r2SCAN meta-GGA predicts that the bismuth niobium oxide BiNb₃O₉ (P2₁/m) has a ΔEf of -2.61 eV/atom.
r2SCANh gives Zn₈Ta₇O₂₄(HCO₃) (Pm) a ΔEf of -2.29 eV/atom.
r2SCAN meta-GGA gives Li3B3Te2O12 (Ia-3d) a ΔEf of -1.86 eV/atom.
r2SCAN meta-GGA predicts that monoclinic HfO2 (P21/c) has a ΔEf of -3.80 eV/atom. In the lab, it shows a formation enthalpy of -1145 kJ/mol (monoclinic).
r2SCAN meta-GGA predicts that ErY2CuO6 (P-1) has a ΔEf of -3.09 eV/atom.
r2SCAN+rVV10 gives Cl₂HfI₂ (P2/c) a ΔEf of -1.59 eV/atom.
HSE06+D3 predicts that HgGa2S4 (I-4) has a ΔEf of -0.69 eV/atom.
HSE06 hybrid DFT predicts that Ge₈O₄₇TeTi₁₆ (P1) (no spin) has a ΔEf of -2.60 eV/atom.
r2SCAN meta-GGA predicts that As₂S₂SiZn₃ (P-4m2) has a ΔEf of -0.60 eV/atom.
r2SCAN+rVV10 gives Sc3Pb2N2 (R-3m) a ΔEf of -1.32 eV/atom.
r2SCAN+rVV10 gives mercury indium selenide (I-42m) a ΔEf of -0.58 eV/atom.
r2SCAN meta-GGA predicts that Sr4Bi6O19 (I23) has a ΔEf of -1.58 eV/atom.